Computed values

tetragonal ScGaO2Se (P4mm, #99) / DFT-r2SCAN / largest normal-mode wavenumber at the simulation cell's Brillouin-zone center: 687.7 1/cm
orthorhombic potassium calcium iodide (Cmcm, #63) / PET-OMat-S+D3(BJ) (machine-learned potential) / largest normal-mode wavenumber at the simulation cell's Brillouin-zone center: 196.5 1/cm
orthorhombic KLi2As (Pmmn, #59) / Hartree-Fock / largest normal-mode wavenumber at the simulation cell's Brillouin-zone center: 448.3 1/cm
Rb2Au6SiGe (R3m) / optB88-vdW / largest normal-mode wavenumber at the simulation cell's Brillouin-zone center: 323.6 1/cm
SnSiGe2 (Pmn21) / GFN1-xTB (tight binding) / largest normal-mode wavenumber at the simulation cell's Brillouin-zone center: 360.6 1/cm / excess enthalpy over a mechanical mixture of Pmna SnGe and Pmna SiGe: 33.28 meV atom⁻¹
tetragonal Y3Hg2In (P4/mmm, #123) / PET-OMat-S (machine-learned potential) / largest normal-mode wavenumber at the simulation cell's Brillouin-zone center: 168.8 1/cm
PtPb (P63/mmc) / MACE-MPA-0 (machine-learned potential) / largest normal-mode wavenumber at the simulation cell's Brillouin-zone center: 135.9 1/cm
Ce3GaO (Pm-3m) / MACE-MPA-0 (machine-learned potential) / largest normal-mode wavenumber at the simulation cell's Brillouin-zone center: 374.2 1/cm
monoclinic BiSbS2Te (P2/m, #10) / vdW-DF2 / largest normal-mode wavenumber at the simulation cell's Brillouin-zone center: 218.1 1/cm
orthorhombic Sc4CuAgGa6 (Fmm2, #42) / MACE-MPA-0 (machine-learned potential) / largest normal-mode wavenumber at the simulation cell's Brillouin-zone center: 243.3 1/cm
rock-salt ZnO (Fm-3m) / rVV10 / largest normal-mode wavenumber at the simulation cell's Brillouin-zone center: 488.3 1/cm
orthorhombic AgSbSe2S (Cmc2_1, #36) / DFT-r2SCAN / largest normal-mode wavenumber at the simulation cell's Brillouin-zone center: 366.8 1/cm